Computed values

PBEsol on r2SCAN+rVV10 geometries gives the Mo/o-HfO2/Mo stack in short circuit ((001)-oriented Pca2_1 film, (110)-oriented metal) (8 cation planes thick, bcc Mo strained to fit the film, abrupt single-domain model, polarization counted from cubic fluorite, with 1/2 H added for each outermost cation at its top interface, polarized away from the top interface) (remark: not checked against measurements; includes any change in the interface's reconstruction) an energy of H addition to the stoichiometric interface, relative to H2 at 0 K, uncorrected of -0.48 eV per H added.
r2SCAN+rVV10 gives the Ru/o-HfO2/Ru stack in short circuit ((111)-oriented Pca2_1 film, (0001)-oriented metal) (6 cation planes thick, hcp Ru strained to fit the film, abrupt single-domain model, polarization counted from cubic fluorite, with 1/2 H added for each outermost cation at its top interface, polarized toward the top interface) (remark: not checked against measurements; includes any change in the interface's reconstruction) an energy of H addition to the stoichiometric interface, relative to H2 at 0 K, uncorrected of -0.60 eV per H added.
PBEsol with a finer k-mesh on r2SCAN+rVV10 geometries gives a short-circuited Ir(111)/Hf0.5Zr0.5O2(111)/Ir(111) capacitor with the film in the ferroelectric Pca2_1 phase (6 cation planes thick, ordered alloy, fcc Ir strained to fit the film, abrupt single-domain model, polarization counted from cubic fluorite, with 1/2 H added for each outermost cation at its top interface, polarized away from the top interface) (remark: not checked against measurements; includes any change in the interface's reconstruction) an energy of H addition to the stoichiometric interface, relative to H2 at 0 K, uncorrected of -0.41 eV per H added.